Computed values

Compound; Space group; Case; Method; Work function [eV]; measured
CdMn4Se8; F-43m; (100) surface; r2SCAN meta-GGA; 5.36; -
(11-23) rhombohedral Sc3Rh4Zn surface; R-3m; -; r2SCAN meta-GGA; 3.79; -
(001) tetragonal Y5SiTe4 surface; I4/m; -; r2SCAN+rVV10; 3.06; -
(203) orthorhombic Dy3TlS surface; Pnma; -; r2SCAN+rVV10; 3.35; -
Y4C5; Pbam; (110) surface; r2SCAN meta-GGA; 3.55; -
(311) cubic Li2HgBi surface; Fm-3m; -; r2SCAN+rVV10; 3.89; -
gupeiite (Fe3Si); -; (110) face; r2SCAN meta-GGA; 4.73; -
TiTa4B6; Cmmm; (010) surface; r2SCAN meta-GGA; 4.84; -
CaNi3; R-3m; (0001) surface; r2SCAN meta-GGA; 2.74; -
CeSc2S4; Cmcm; (130) surface; r2SCAN meta-GGA; 2.97; -
(010) orthorhombic Ho3S4 surface; Cmmm; -; r2SCAN meta-GGA; 3.52; -
(102) tetragonal ThMo2Si2C surface; P4/mmm; -; r2SCAN meta-GGA; 3.95; -
(121) orthorhombic TiMo3 surface; Immm; -; r2SCAN meta-GGA; 3.88; -
(10-10) hexagonal Dy surface; P6_3/mmc; -; r2SCAN+rVV10; 3.39; Dy (A3 (hcp), P63/mmc): work function 3.09 eV (thermionic)
(11-1) monoclinic Hf6N5 surface; C2/m; -; DFT (PBEsol); 3.67; -
(131) monoclinic Sc2ZrN3 surface; C2/m; -; r2SCAN meta-GGA; 2.09; -
(001) tetragonal BaRh2Ga2 surface; I4/mmm; -; r2SCAN meta-GGA; 1.69; -
(20-1) monoclinic HfZr4N surface; C2/c; -; r2SCAN meta-GGA; 4.26; -
(131) orthorhombic CaCuSi2 surface; Cmcm; -; r2SCAN meta-GGA; 3.88; -
(001) tetragonal RbNi4As3 surface; P4/mmm; without spin polarization; r2SCAN+rVV10; 1.26; -
(210) full-Heusler Co2MnGa surface; -; -; r2SCAN meta-GGA; 4.30; -
(10-1) monoclinic ZrTaO4 surface; P2_1/c; -; r2SCAN+rVV10; 4.31; -
L12 NiPt3; Pm-3m; (211) surface; r2SCAN meta-GGA; 5.15; -
Sc3MgNi4; R-3m; (01-15) surface, no spin; r2SCAN meta-GGA; 3.44; -
(211) cubic Sc4Os7Ge6 surface; Im-3m; -; r2SCAN meta-GGA; 4.15; -
(101) MnP-type PdGe surface; -; -; DFT (PBEsol); 4.80; -
(0001) hexagonal YNbN2 surface; P6_3/mmc; -; r2SCAN meta-GGA; 3.45; -
(001) tetragonal ZrSnTe surface; P4/nmm; -; r2SCAN+rVV10; 4.74; -
(010) orthorhombic Sc5Ge4 surface; Pnma; -; DFT (PBEsol); 4.80; -
(110) orthorhombic VNi2P3 surface; Pmc2_1; without spin polarization; r2SCAN meta-GGA; 5.33; -
(001) monoclinic HfTi5C3 surface; C2/m; -; r2SCAN meta-GGA; 4.39; -
(01-11) trigonal Ti2Nb3Mo4 surface; P-3m1; -; r2SCAN+rVV10; 3.59; -